When GePbCSn in P3m1, trigonal ((0001) in-plane biaxial strain of +3%, no out-of-plane cell relaxation) is calculated with DFT (PBE) (remark: doubtful), the density of states within about 0.2 eV of the Fermi level is 0.249 states/eV per atom and the mean Fermi velocity is 3.420 10⁵ m/s.